First-principles data

When Nb3 O1 (space group R$\bar{3}$c) is calculated with r2SCAN+rVV10, the theoretical density is 8.28 g cm⁻³, the ΔE vs. competing phases is 132 meV atom⁻¹, the cohesive energy is 6.79 eV per atom and the N(E$_F$) is 0.62 per eV per atom.
When Cu1 Hg1 In1 Te3 (space group C222$_1$) is calculated with r2SCAN, the theoretical density is 6.60 g cm⁻³, the ΔE vs. competing phases is 2 meV atom⁻¹ and the cohesive energy is 2.57 eV per atom.
When Cu1 O15 V6 (space group P1) is calculated with r2SCAN, the theoretical density is 3.86 g cm⁻³, the ΔE vs. competing phases is 7 meV atom⁻¹, the cohesive energy is 5.76 eV per atom and the N(E$_F$) is 0.09 per eV per atom.
When Ba1 Mg4 Si3 (space group P4/mmm) is calculated with PBEsol, the theoretical density is 2.96 g cm⁻³, the ΔE vs. competing phases is -9 meV atom⁻¹ and the N(E$_F$) is 0.21 per eV per atom.
We ran r2SCAN on MgAl2Ge2 (space group P-3m1) and found that its theoretical density is 3.78 g cm⁻³, its ΔE vs. competing phases is -25 meV atom⁻¹, its cohesive energy is 3.46 eV per atom and its N(E$_F$) is 0.09 per eV per atom.
We ran r2SCAN on Cu4 K2 Se9 Y4 (space group C2/m) and found that its theoretical density is 5.11 g cm⁻³, its ΔE vs. competing phases is 6 meV atom⁻¹ and its cohesive energy is 4.48 eV per atom.
We ran r2SCAN on BaIr2 (space group P6/mmm) and found that its theoretical density is 11.15 g cm⁻³ and its cohesive energy is 5.59 eV per atom.
We ran r2SCAN+rVV10 on Sr2ZnS3 (space group Pnma) and found that its theoretical density is 4.00 g cm⁻³, its ΔE vs. competing phases is 28 meV atom⁻¹ and its cohesive energy is 4.42 eV per atom.
We ran r2SCAN+U on Cr8 Cu7 Mn1 O32 (space group P$\bar{1}$) and found that its theoretical density is 4.17 g cm⁻³ and its ΔE vs. competing phases is 16 meV atom⁻¹.
When Se4 Sn3 (space group R$\bar{3}$m) is calculated with r2SCAN, the theoretical density is 5.85 g cm⁻³, the ΔE vs. competing phases is 44 meV atom⁻¹, the cohesive energy is 3.24 eV per atom and the N(E$_F$) is 0.37 per eV per atom.
We ran r2SCAN on ordered Ba$_{0.2}$Sr$_{0.8}$O (space group C2/m) and found that its theoretical density is 5.24 g cm⁻³, its ΔE vs. competing phases is 17 meV atom⁻¹ and its cohesive energy is 5.26 eV per atom.
We ran r2SCAN on KAgS (space group Pnma) and found that its theoretical density is 3.13 g cm⁻³, its ΔE vs. competing phases is -20 meV atom⁻¹ and its cohesive energy is 3.03 eV per atom.
We ran r2SCAN on Al2 C1 Fe4 (space group I4$_1$/amd) and found that its theoretical density is 6.06 g cm⁻³, its ΔE vs. competing phases is 123 meV atom⁻¹, its cohesive energy is 4.85 eV per atom and its N(E$_F$) is 0.29 per eV per atom.
We ran r2SCAN on Hf15 O32 Re1 (space group Cm) and found that its theoretical density is 11.75 g cm⁻³, its ΔE vs. competing phases is 158 meV atom⁻¹ and its cohesive energy is 7.55 eV per atom.
We ran r2SCAN on SrV2O6 (space group Pnma) and found that its theoretical density is 4.22 g cm⁻³, its ΔE vs. competing phases is -3 meV atom⁻¹ and its cohesive energy is 5.95 eV per atom.
Experimentally, Cu2ZnSiTe4 (stannite, I-42m) has a density of 5.77 g/cm³ (300 K, X-ray). When Cu2ZnSiTe4 (space group I-4) is calculated with r2SCAN+rVV10, the theoretical density is 5.80 g cm⁻³, the ΔE vs. competing phases is 8 meV atom⁻¹ and the cohesive energy is 3.31 eV per atom.
When ordered GaSe$_{0.5}$S$_{0.5}$ (space group R3m) is calculated with r2SCAN+rVV10, the theoretical density is 4.52 g cm⁻³, the ΔE vs. competing phases is 11 meV atom⁻¹ and the cohesive energy is 3.66 eV per atom.
When Au2O(SeO3)2 (space group Pba2) is calculated with r2SCAN+rVV10, the theoretical density is 7.03 g cm⁻³, the ΔE vs. competing phases is 5 meV atom⁻¹ and the cohesive energy is 3.50 eV per atom.
We ran r2SCAN on ScZrMnCo3 (space group R3m) and found that its theoretical density is 7.15 g cm⁻³, its ΔE vs. competing phases is 43 meV atom⁻¹, its cohesive energy is 4.78 eV per atom and its N(E$_F$) is 0.68 per eV per atom.
When Cu1 Pd2 (space group Immm) is calculated with r2SCAN, the theoretical density is 11.00 g cm⁻³, the ΔE vs. competing phases is 24 meV atom⁻¹, the cohesive energy is 4.09 eV per atom and the N(E$_F$) is 1.00 per eV per atom.
When C2 Co1 N2 S2 (C2/m) is measured, the density is 1.955 g/cm³. We ran r2SCAN+rVV10 on C2 Co1 N2 S2 (space group C2/m) and found that its theoretical density is 2.77 g cm⁻³, its ΔE vs. competing phases is 360 meV atom⁻¹ and its cohesive energy is 5.03 eV per atom.
When Ni3 Pt4 Zn1 (space group I4/mmm) is calculated with r2SCAN, the theoretical density is 15.85 g cm⁻³, the ΔE vs. competing phases is 8 meV atom⁻¹, the cohesive energy is 5.02 eV per atom and the N(E$_F$) is 0.75 per eV per atom.
We ran r2SCAN on Cu1 Sn3 Sr2 (space group Cm) and found that its theoretical density is 5.92 g cm⁻³, its cohesive energy is 3.36 eV per atom and its N(E$_F$) is 0.465 per eV per atom.
We ran r2SCAN on Hf3Ti2Al3 (space group P63/mcm) and found that its theoretical density is 7.91 g cm⁻³, its ΔE vs. competing phases is 14 meV atom⁻¹, its cohesive energy is 5.29 eV per atom and its N(E$_F$) is 0.86 per eV per atom.
We ran r2SCAN+rVV10 on Be4 Cd1 Te5 (space group I$\bar{4}$) and found that its theoretical density is 5.34 g cm⁻³, its ΔE vs. competing phases is 23 meV atom⁻¹ and its cohesive energy is 3.39 eV per atom.
We ran r2SCAN on Pd5 Se8 (space group P$\bar{1}$) and found that its theoretical density is 5.95 g cm⁻³, its ΔE vs. competing phases is 63 meV atom⁻¹, its cohesive energy is 3.41 eV per atom and its N(E$_F$) is 0.09 per eV per atom.
When N2 Si1 Sr1 (space group P2$_1$/c) is calculated with r2SCAN+rVV10, the theoretical density is 4.38 g cm⁻³, the ΔE vs. competing phases is -93 meV atom⁻¹ and the cohesive energy is 5.55 eV per atom.
We ran r2SCAN on Hf2Sn2C (space group P-3m1) and found that its theoretical density is 9.76 g cm⁻³, its ΔE vs. competing phases is 204 meV atom⁻¹, its cohesive energy is 5.83 eV per atom and its N(E$_F$) is 0.74 per eV per atom.
When Ni1 S4 Y5 (space group I4/m) is calculated with r2SCAN, the theoretical density is 4.88 g cm⁻³, the ΔE vs. competing phases is 25 meV atom⁻¹, the cohesive energy is 5.59 eV per atom and the N(E$_F$) is 0.61 per eV per atom.
We ran r2SCAN+D4 on Bi2 O1 Se2 (space group P4/nmm) and found that its theoretical density is 8.20 g cm⁻³ and its ΔE vs. competing phases is 30 meV atom⁻¹.
We ran r2SCAN on Ca2 Pu1 Ru2 (space group C2/c) and found that its theoretical density is 7.48 g cm⁻³, its ΔE vs. competing phases is -13 meV atom⁻¹, its cohesive energy is 4.14 eV per atom and its N(E$_F$) is 0.47 per eV per atom.
Experimentally, Cu2 Mg1 (Fd-3m) has a density of 5.76 g/cm³ (single crystal, 298 K). We ran r2SCAN on Cu2 Mg1 (space group P6$_3$/mmc) and found that its theoretical density is 5.97 g cm⁻³, its cohesive energy is 3.29 eV per atom and its N(E$_F$) is 0.342 per eV per atom.